B2GP-PLYP-D3(BJ)//ωB97X-D3(BJ) predicts that the gas-phase dissociative electron attachment e⁻ + HMe-amd → CH3NC(CH3)NH⁻ + CH3 (parent molecule: N,N'-dimethylacetamidine) (remark: not checked against measurements) has a minimum energy thermochemically required for the reaction at 0 K of 1.38 eV.
PBE0-D3(BJ)//ωB97X-D3(BJ) predicts that the gas-phase dissociative ionization e⁻ + SiH3I → SiH3 + I⁺ + 2 e⁻ (remark: not checked against measurements) has a minimum energy thermochemically required for the reaction at 0 K of 13.47 eV.
ωB97M-V//ωB97X-D3(BJ) predicts that the gas-phase ion-pair formation e⁻ + InMe(acac) → InMe⁺ + acac⁻ + e⁻ (acac: acetylacetonato) (remark: not checked against measurements) has a minimum energy thermochemically required for the reaction at 0 K of 7.07 eV.
PBE0-D3(BJ)//ωB97X-D3(BJ) gives the gas-phase dissociative electron attachment e⁻ + MgH(tBu) → Mg(tBu) + H⁻ (remark: not checked against measurements) a minimum energy thermochemically required for the reaction at 0 K of 2.06 eV.
ωB97M-V//ωB97X-D3(BJ) gives the gas-phase dissociative electron attachment e⁻ + nBuOH → CH3CH2CH2CHOH + H⁻ (parent molecule: 1-butanol) (remark: not checked against measurements) a minimum energy thermochemically required for the reaction at 0 K of 3.23 eV.
CCSD(T)//ωB97X-D3(BJ) gives the gas-phase dissociative electron attachment e⁻ + iPrNH2 → (CH3)2CNH2⁻ + H (parent molecule: isopropylamine) (remark: not checked against measurements) a minimum energy thermochemically required for the reaction at 0 K of 4.04 eV.
PBE0-D3(BJ)//ωB97X-D3(BJ) predicts that the gas-phase dissociative ionization e⁻ + Ru(Me-amd) → Ru⁺ + Me-amd + 2 e⁻ (Me-amd: N,N'-dimethylacetamidinato) (remark: not checked against measurements; a ground state's spin is unsure; an atom's spin-orbit lowering may be too small) has a minimum energy thermochemically required for the reaction at 0 K of 9.98 eV.
PBE0-D3(BJ)//ωB97X-D3(BJ) gives the gas-phase dissociative electron attachment e⁻ + TiF4(SMe2) → TiF4⁻ + Me2S (remark: not checked against measurements) a minimum energy thermochemically required for the reaction at 0 K of -1.03 eV.